We ran PBE0-D3(BJ) on the gas-phase reaction TaF4(NiPr2) → TaHF4 + iPrN=CMe2 (remark: not checked against measurements) and found that its reaction enthalpy at 298 K is 198.1 kJ/mol and its reaction entropy at 298 K and 1 bar is 193 J/(mol K). When *SiBrI2 → *SiI2 + *Br on t-WSi2(112) (tetragonal phase, Si-terminated) is calculated with harmonic transition-state theory on RPBE//rev-vdW-DF2 (remark: a pose with a barely broken bond is lower; the saddle has no imaginary mode on a rigid slab), the log10 of the backward rate constant in s⁻¹ (300 °C, per site at unit coverages) is 5.7. When an O atom (bonded to 4 In; 3.88 Å from the defect) at an O vacancy holding two H (charge +2; as one H on metal and a hydroxyl; the missing O was bonded to 4 In; nearest metals In at 2.1 Å, In at 2.3 Å, In at 2.6 Å, In at 2.6 Å and In at 3.3 Å) in amorphous In-Ga-Zn oxide (In:Ga:Zn = 4:2:3) is calculated with LAK on r2SCAN geometries (remark: such values missed their lab check; a learned potential made the glass), the quadrupole coupling C_Q of ¹⁷O is 3.02 MHz. We ran rev-vdW-DF2 on ZnF2 adsorbed on Mo(110) (remark: an adsorbate has partly split; some starts fell apart, so it may be short-lived) and found that its zero-point energy change on adsorption is 0 eV, its net Bader charge on the adsorbate is -1.03 e, its work function change on adsorption (one adsorbate per 1.12 nm²) is 0.05 eV and its highest harmonic wavenumber of the adsorbate is 418 cm-1. When Al3 cluster on W(110) (lowest form found, unreacted with the surface) is calculated with RPBE (remark: the same calculation in r2SCAN+rVV10 missed its lab check), the binding energy per atom against isolated adatoms (positive if bound) is 0.24 eV, the energy to detach one atom as an isolated adatom is 0.38 eV, the energy per atom relative to the bulk metal is -0.65 eV and the binding energy per atom against free atoms (positive if bound) is 3.81 eV. When the process GaFCl2(g) + e⁻ → GaFCl(g) + Cl⁺(g) + 2e⁻ is calculated with ωB97M-V//ωB97X-D3(BJ) (remark: not checked against measurements), the thermochemical threshold energy at 0 K is 17.09 eV. We ran optB88-vdW on rev-vdW-DF2 geometries on an ordered monolayer of the alkyne C6H10 (R-C≡CH → RCC* + ½ H2, R = butyl) on bare Co(0001) (3.81 molecules per nm², 1 per cell) (remark: not checked against measurements; uncertain by about 0.2 μB) and found that its change in the ferromagnetic slab's spin moment on coating is -1.7 μB per molecule. We ran HSE06 on r2SCAN geometries on a Zn atom (bonded to 3 O and 1 H; to 4 O without the defect; 1.76 Å from the defect) at an O vacancy holding one H (charge -1; as H on metal; the missing O was bonded to 1 Ga and 3 Zn; nearest metals Zn at 1.5 Å, Zn at 1.6 Å, Zn at 1.8 Å, Zn at 2.0 Å and Zn at 3.3 Å) in amorphous Ga-Zn oxide (Ga:Zn = 1:2) (remark: such values missed their lab check; a learned potential made the glass; metals trap two of the electrons, and in HSE06 such forms are almost never as stable as charge +1) and found that its quadrupole coupling C_Q of ⁶⁷Zn is -25.1 MHz. When the (H_i + C_O) complex in baddeleyite (zirconium oxide) (charge +1, at a 3-fold site of O, C1 symmetry) is calculated with RPBE at r2SCAN's lattice, the bond length H-C (at the defect) is 1.094 Å. When interstitial H in amorphous In-Ga-Zn-O with an In:Ga:Zn atomic ratio of 10:1:1 (mean over sites) is calculated with HISS (remark: a learned potential made the glass; not checked against measurements; some of its traps are shallow in r2SCAN, and may ionise in a larger cell), the energy as a hydroxyl beside two trapped electrons less that as a hydride (charge -1) is -0.16 eV. When tetrakis(dimethylamido)hafnium adsorbed on a full inhibitor layer of acetylacetone (enol) (bound by Hacac + OH* → C5H7O2* + H2O; 2.8 per nm²) on Cu2O(100) with 5.6 bridging OH per 100 Å² (model for the native oxide on copper) (1.43 nm² cell, gas at 10 Pa) is calculated with transition-state theory on optB88-vdW//r2SCAN+rVV10 (remark: not checked against measurements; with estimated vibrations), the log10 of the equilibrium fractional coverage by the intact molecule, ignoring reactions (250 °C) is -8.4. When the gas-phase reaction SiH3CH3 → SiH2CH3 + H is calculated with ωB97M(2)//PBE0-D3(BJ) (remark: not checked against measurements), the reaction enthalpy at 298 K is 389.9 kJ/mol. When a neutral Rb atom interacting with a neutral Lu atom in vacuum (lowest electronic state found, positive if the Lu end is positive) is calculated with scalar-relativistic r2SCAN, the dipole moment (0.35 Å apart) is -1.47 D, the dipole moment (0.4 Å apart) is 1.04 D, the dipole moment (0.45 Å apart) is 1.67 D, the dipole moment (0.5 Å apart) is 0.20 D, the dipole moment (0.6 Å apart) is -3.69 D and the dipole moment (0.7 Å apart) is -3.96 D. When the gas-phase reaction CoCp(CO) + SiF(OH)(OSiH3)2 → CoH(OSiF(OSiH3)2)Cp(CO) (second reactant: a molecular model of a silanol beside a fluoride; surface modeled: silica) is calculated with transition-state theory with Eckart tunneling on ωB97M-V//ωB97X-D3(BJ) (remark: not checked against measurements; needs a change of spin, so may be far slower), the log10 of the reaction probability per collision (100 °C, singlet path, high-pressure limit) is -20.2, the log10 of the reaction probability per collision (200 °C, singlet path, high-pressure limit) is -17.8, the log10 of the reaction probability per collision (300 °C, singlet path, high-pressure limit) is -16.2 and the log10 of the reaction probability per collision (400 °C, singlet path, high-pressure limit) is -15.1. When Sn replacing Ru at the coherent twin interface with (111) twin plane in cubic ruthenium metal (Ru) [Fm-3m] is calculated with RPBE on r2SCAN geometries (remark: not checked against measurements; the reference site may not be converged), the segregation energy (on the site nearest the fault plane, negative if bound) is 0.386 eV and the segregation energy (on the lowest site near the fault, negative if bound) is -0.040 eV. We ran optB88-vdW//r2SCAN+rVV10 on the reaction [C2H5O]* + MoCl5 → Cl* + [C2H5O]MoCl4 at a full inhibitor layer of ethanol (bound by EtOH + OH* → C2H5O* + H2O; 3.4 per nm²) on a-MoO3 with 4.1 OH/nm² (Mo native oxide model) (1.46 nm² cell) (remark: not checked against measurements; one patch of a glass that a learned potential made) and found that its reaction energy (from the separated reactants to the separated products) is -0.13 eV. When Co substituting for Al at the coincidence interface of CoAl(110) with Si-terminated 3C-SiC(111) (one antisite atom per 0.90 nm², matched at 8:11 surface cells, rotated by 12.4°, SiC strained by 3.1% and -3.3%) is calculated with r²SCAN (remark: this method missed its lab check; an idealized interface, with no sites tried inside the SiC; the host has moments that may be an artifact; the interface was relaxed in a higher electronic state; includes a transfer of charge that parted faces wouldn't have), the Rice-Wang change in the work of separation per antisite atom (negative if embrittling) (antisite atom on the SiC fracture surface) is 2.43 eV and the change in the work of separation per area (antisite atom on the SiC fracture surface) is 0.43 J/m². When a Fe atom (bonded to 10 C) of gaseous bis(cyclopentadienyl)iron (FeCp2) (isolated molecule) is calculated with RPBE ΔSCF on r2SCAN+rVV10 geometries (remark: its calibration, in a metal, may not carry over; less sure for a transition metal in a compound), the core-level Fe 2p3/2 binding energy (from the vacuum level, calibrated to one measured line) is 713.16 eV. We ran binary-encounter-Bethe (BEB) theory on Hartree-Fock orbitals with an ωB97M-V threshold on gaseous RuH2(CO)4 (name: tetracarbonyldihydridoruthenium) (remark: not checked against measurements; Hartree-Fock's electronic state may differ from DFT's) and found that its total electron-impact ionization cross section at 70 eV is 14.9 Å², its total electron-impact ionization cross section at 100 eV is 15.3 Å², its total electron-impact ionization cross section at 200 eV is 13.1 Å², its total electron-impact ionization cross section at 500 eV is 8.19 Å² and its total electron-impact ionization cross section at 1000 eV is 5.10 Å². When the etch step (*N)2(*NH)SiF + H2O(g) → (*N)(*NH)SiF(OH) + *NH (H2O breaking the Si-N back bond (to *N)) on amorphous Si3N4 with NH2 and NH surface densities of 4.3 and 4.3 nm⁻² (at the Si that starts bonded to F at 1.61, N at 1.70, N at 1.78 and N at 1.82 Å, whose 1.82 Å bond breaks, 1.16 nm² cell) is calculated with RPBE//r2SCAN+rVV10 (remark: not checked against measurements; its edge-sharing tetrahedra may be unusually reactive; one patch of a glass that a learned potential made; one site of one small amorphous model; the surface is metastable, as it has a lower form), the reaction energy (from the separated reactants to the product) is -1.40 eV. When the (Vac_O + C_O) complex in monoclinic hafnium dioxide (charge -1, spin 1/2, on the O site with 4 Hf at a mean 2.20 Å and the O site with 3 Hf at a mean 2.08 Å, about C1 symmetry) is calculated with HSE, the net spin on all the C atoms is 0.06 electrons, the net spin on all the Hf atoms is 0.67 electrons and the net spin on all the O atoms is 0.28 electrons. We ran r2SCAN+rVV10 on P42/nmc tetragonal HfO2, Sc on 6.25% of cation sites, compensating O vacancies on 1.56% of O sites (clamped to the polar phase's (001) plane at -3% biaxial strain, in its own lowest orientation, one quasi-random Hf30Sc2O63 cell) (remark: not checked against measurements) and found that its theoretical band gap (counting any defect levels) is 4.49 eV. When the reaction BH3(g) → BH2* + H* (dissociative adsorption; BH2 goes to the Si atom and H to the P atom) at the two atoms of one dimer (bare Si and bare P) on clean Si(001)-(2×1) surface (2.36 nm² cell) is calculated with rev-vdW-DF2//r2SCAN+rVV10 (remark: not checked against measurements), the adsorption energy before reaction (negative if bound) is -1.61 eV and the reaction energy (from the separated reactants to the product) is -1.11 eV. When anti-site disordering in orthorhombic titanium monosilicide (TiSi) [Pnma] (long-range order parameter 0.90, where 1 is ordered and 0 random, atoms at rest, averaged over directions) is calculated with PBEsol + Kubo-Greenwood (remark: not checked against measurements; may be somewhat high, as the method gives the perfect crystal a resistivity too; the host has few or slow carriers, so it may be off severalfold; run without spin, though such a defect may be magnetic), the residual resistivity is 167 μΩ cm. We ran ωB97M-V//ωB97X-D3(BJ) on the gas-phase dissociation MoCpF⁻ → MoF⁻ + Cp (remark: not checked against measurements; a ground state's spin is unsure) and found that its dissociation energy at 0 K is 3.67 eV. We ran HSE on the N_Si defect in c-elemental silicon (charge 0, spin 1/2, about C3v symmetry, nucleus: N with 3 Si at 1.84 Å, part of the defect, 3.14 Å from the atom with the most spin) and found that its isotropic ¹⁴N hyperfine coupling a is 34.5 MHz, its axial ¹⁴N hyperfine coupling b (A∥ = a + 2b) is 2.18 MHz, its quadrupole coupling eQVzz/h of ¹⁴N is -3.10 MHz, its field-gradient asymmetry η is 0.00, its net spin on the atom (in its Voronoi cell) is 0.072 electrons and its net s spin on the atom (in its PAW sphere) is 0.011 electrons. We ran HSE on the F_O defect in hexagonal lanthanum(III) oxide [P-3m1] (in its lowest form at each charge) (remark: not checked against measurements) and found that its relaxation volume (charge +1, Fermi level at the valence band top) is 2.8 Å³, its relaxation volume (charge +1, Fermi level at the conduction band bottom) is 3.7 Å³, its slope of the formation energy with tensile biaxial strain in the (001) plane (charge +1, Fermi level at the valence band top) is -33 meV/% and its slope of the formation energy with tensile strain under uniaxial stress along [100] (charge +1, Fermi level at the valence band top) is -6 meV/%. When the Ta_Ga defect in wurtzite gallium(III) nitride [P6_3mc] (net spin 0 μB at charge +2 and 1 μB at charge +1) is calculated with HSE (remark: from an extrapolated curve; such barriers missed their lab check, and real ones can be far lower), the Marcus capture barrier (electron capture at charge +2) is 0.06 eV and the Marcus capture barrier (hole capture at charge +1) is 2.06 eV. We ran r2SCAN+rVV10 on tetragonal (P4mm) PbTiO3(001) sandwiched between SrO-terminated SrRuO3(001) electrodes under short-circuit conditions (17 cation planes thick, ending in TiO2, cubic perovskite SrRuO3 strained to fit the film, abrupt single-domain model, with Zr in place of all the outermost cations at its top interface, polarized toward the top interface, planes counted from the interface that the polarization points away from) (remark: not checked against measurements) and found that its out-of-plane polar cation-anion offset in cation plane 7 is 0.23 Å, its out-of-plane polar cation-anion offset in cation plane 8 is 0.28 Å, its out-of-plane polar cation-anion offset in cation plane 9 is 0.23 Å, its out-of-plane polar cation-anion offset in cation plane 10 is 0.28 Å, its out-of-plane polar cation-anion offset in cation plane 11 is 0.23 Å and its out-of-plane polar cation-anion offset in cation plane 12 is 0.28 Å. When the reaction O-H* + Mo(C6H6)2 → O-Mo(C6H6)(C6H6·H)* at a full inhibitor layer of acetic acid (bound by AcOH + OH* → C2H3O2* + H2O; 3.4 per nm²), less one molecule per cell, on amorphous SiO2 with 4.1 OH/nm² (1.45 nm² cell) is calculated with HSE06-D3(BJ)//r2SCAN+rVV10 (remark: not checked against measurements; a structure isn't fully relaxed; an unconfirmed saddle; one patch of a glass that a learned potential made; the slab has a lower form), the transition-state energy (relative to the separated reactants) is 1.28 eV and the shift of the transition-state energy by the inhibitor (inhibited less uninhibited surface, each at its best site) is 1.14 eV. We ran r²SCAN on β-Ga2O3 (C2/m) containing Ge_Ga defects at 9.5×10²⁰ cm⁻³ (2.5% of all Ga sites) (periodic array of neutral dopants, site beside 4 O, at the undoped r2SCAN lattice, site symmetry m) (remark: not checked against measurements; another form is close in energy, and other methods may prefer it) and found that its lattice strain along a if the cell were freed is 0.272 %, its lattice strain along b if the cell were freed is 0.109 %, its lattice strain normal to a and b if the cell were freed is 0.148 %, its linear lattice strain per dopant density is 1.86 Å³ and its theoretical change in the band gap from the dopants' lattice strain alone is -0.043 eV. We ran r2SCAN+rVV10 on (0001)-oriented wurtzite Ga0.67Sc0.33N between short-circuited nitrogen-terminated NbN(111) electrodes (8 cation planes thick, ordered alloy with zigzag chains of the rarer cation, rock-salt NbN strained to fit the film, abrupt single-domain model) (remark: the same calculation in HSE06 missed its lab check; the electrode is strained by up to 6.2%; an electrode reconstructed) and found that its electron barrier (interface that the polarization points away from) is 1.98 eV, its electron barrier (interface that the polarization points toward) is 1.45 eV, its hole barrier (interface that the polarization points away from) is 1.48 eV and its hole barrier (interface that the polarization points toward) is 2.01 eV.